DFT results

US2O9 (P-1), N substituting for O (site 2 of 9), 2.78% N; PBEsol+SOC; net spin moment of the cell: 0.960 μB; largest spin moment on one atom: 0.592 μB; largest orbital moment on one atom, in size: 0.141 μB
Na2TcI6 (R-3), bromine on the iodine site (Br_I), 1 of 24 replaced; optB88-vdW (remark: doubtful: it includes the strain energy of another functional's geometry); substitution energy: -0.33 eV
BaZnTiSe4 (P4/nbm), (101)-oriented surface, 9.6-Å-thick slab; r²SCAN; calculated smallest direct gap: 1.734 eV
body-centered cubic gold; LDA (VWN); density of states within about 0.2 eV of the Fermi level: 0.287 states/eV per atom; mean Fermi velocity: 13.78 10⁵ m/s
ZrPd6Zn (P4/mmm), neutral antisite zinc on the palladium sublattice (Zn_Pd) (site 2 of 2), 32 atoms/cell; HSE; density of states within about 0.4 eV of the Fermi level: 0.258 states/eV per atom
PbSn3Te4 (Cmmm); SG4; calculated band gap: 0.00 eV
TaNb4Mn5 (P4/mmm), (101)-oriented surface, 8.9-Å-thick slab; r²SCAN; surface energy: 3.45 J/m2
Al2Si2O7 (C2/m), (010)-oriented surface, 8.1-Å-thick slab; WC (remark: doubtful: it includes the strain energy of another functional's geometry); surface energy: 1.28 J/m2